Computed values

Ge3SnTe4 in Pm-3m / PBEsol / theoretical density: 6.487 g/cm3 / average nearest-neighbour interatomic distance: 3.004 angstrom / lattice parameter a: 6.008 angstrom / average nearest-neighbor distance around Sn (CN = 6): 3.004 angstrom / average nearest-neighbor distance around Ge (CN = 6): 3.004 angstrom
H2NaO2Rb in Pm, F-on-O substitution (5-fold site), with 25% fluorine and +1% equibiaxial strain parallel to (001) in the ordered crystal's frame / r2SCAN+rVV10 (remark: doubtful) / total magnetic moment per cell: 0.000 μB / maximum spin magnetic moment on a single atom: 0.000 μB
AsBi2SbSe3Te3, freestanding sheet / PBE (remark: doubtful) / CBM depth below vacuum: 4.51 eV
NbSe2 in P6_3/mmc, freestanding sheet, thickness of 2 layers / PBE+D3(BJ) / electronic DOS in a window of about ±0.2 eV centered on the Fermi energy: 0.745 states/eV per atom
ClNZn2 in P3m1, C-on-N substitution, with 11.1% carbon and +2% equibiaxial strain parallel to (0001) in the ordered crystal's frame / PBE+D3(BJ) (remark: doubtful: the moment doesn't fit the electron count, so bands are partly filled on this k-mesh) / total magnetic moment per cell: 0.556 μB / maximum spin magnetic moment on a single atom: 0.089 μB
C49 Si2Zr, neutral native Zr interstitial, 30-atom cell, Si-rich growth conditions / r2SCAN / formation energy: 6.27 eV
Hf2TiN3 in C2/m, (100) surface, 13.2 Å film / PET-OMAD-S (machine-learned potential) / surface energy σ: 1.57 J/m²
MoSe2Te2W in Cm, freestanding sheet, thickness of 2 layers / rev-vdW-DF2 / IP: 5.09 eV
Li4SSe in R-3m / revTPSS / me*: 0.38 m₀
Ga2In2SSe3 in P3m1, neutral Ga monovacancy (site 2 of 2), supercell size: 32 atoms, reference: pure elements / PET-MAD-S 1.6+D3(BJ) (machine-learned potential) / formation energy: 2.34 eV
CN3Ta2W2 in Cmm2, neutral W-on-Ta antisite, simulation box of 32 atoms / r2SCAN / electronic DOS in a window of about ±0.4 eV centered on the Fermi energy: 0.274 states/eV per atom
SeTeV in P-3m1, freestanding sheet, thickness of 3 layers / rev-vdW-DF2 / DOS(EF): 0.232 states/eV per atom / degree of spin polarisation around EF: -28.52 % / maximum spin magnetic moment on a single atom: 0.893 μB